Ag-doped Σ5 (001) twist grain boundary in fcc Cu, replacing the most tightly squeezed copper atom, one solute atom for every 0.64 nm²
functional: r2SCAN
remark: this method missed its lab check
segregation energy from a substitutional site in bulk Cu (negative if bound): 0.01 eV